Crystal, Symmetry, System, Method, Remark, Result
BaAl2Sn3, P6/mmm, -, optB88-vdW, -, formation energy from the elements -0.20 eV per atom
Cd2SnPbGe2P2As2, P1, -0.8% biaxial strain in the (100) plane, PBEsol, -, frequency of the lowest Γ-point optical mode (negative values denote imaginary frequencies) 29.18 cm^-1
Li-Sr-Bi compound LiSrBi, P63/mmc, -, HSE06, -, calculated minimum vertical band gap 1.207 eV; median energy of optical transitions 3.377 eV
scandium rubidium oxide (ScRbO2), R-3m, -, evGW0@PBEsol, -, calculated minimum vertical band gap 2.825 eV
ordered In0.25Ga0.75Te0.5Se0.5, R3m, biaxially strained by -1% in the (0001) plane, r2SCAN+D4, -, calculated minimum vertical band gap 0.629 eV
Ti-Ir-Rh-Pt compound TiIrRhPt, Pmmm, uniaxial strain ε = +3% along [100], PBEsol, -, electronic density of states near the Fermi level (within about 0.2 eV) 0.529 states/eV per atom; avg. Fermi velocity v_F 5.021 10⁵ m/s; strain energy per atom 12.50 meV atom⁻¹; uniaxial stress (tension positive) 9.240 GPa
YHfZr2, Cmmm, -, PBEsol, -, incompressibility 81 GPa
lanthanum copper arsenide (LaCuAs), P63/mmc, in the unit cell of LaAgAs, PET-MAD-S 1.6 (machine-learned potential), without LO-TO splitting, highest optical phonon frequency at Γ 120 cm^-1
In-Ga-Bi compound In2GaBi3, I-4m2, in the unit cell of In2GaSb3, r2SCAN+SOC, -, electronic density of states near the Fermi level (within about 0.2 eV) 0.088 states/eV per atom
MgGe3O4, I4mm, -, rVV10, -, average volume per atom 15.2 Å³/atom
YCuOSe, P4/nmm, -, PBEsol, -, harmonic average of the effective mass of holes over crystal directions 0.522 m0; shear modulus (VRH average) 40.90 GPa; Young's modulus E in the Hill approximation 106.9 GPa; elastic tensor component C11 190.4 GPa; elastic tensor component C12 56.60 GPa
Ni-Li compound NiLi3, P4/mmm, -, PET-OMat-S (machine-learned potential), -, average volume per atom 14.4 Å³/atom
Pt4Pd6LiAu, I4/mmm, -, PBEsol, without LO-TO splitting, highest optical phonon frequency at Γ 344 cm^-1
rubidium lutetium telluride (RbLuTe2), P63/mmc, -, PBEsol, -, "frequency of the lowest Γ-point optical mode (negative values denote imaginary frequencies) 22.40 cm^-1; orientationally averaged electronic relative permittivity ε_r,∞ 6.955; mean κ_lat (T = 300 K) 1.992 W/m·K; κ_lat ⊥ c at 300 K 2.332 W/m·K; c-axis phonon thermal conductivity κ_ph at T = 300 K 1.313 W/m·K; isotropic average of the lattice thermal conductivity tensor at 300 K in the absence of isotopic disorder 2.010 W/m·K"
YAlCO, R-3m, -, MACE-MPA-0 (machine-learned potential), -, formation energy from the elements -1.70 eV per atom
Co3NiRu4, Im-3m, -, HSEsol, -, electronic density of states near the Fermi level (within about 0.2 eV) 0.378 states/eV per atom; degree of spin polarisation around E_F -61.67 %; max. atomic spin moment m_s 2.381 μB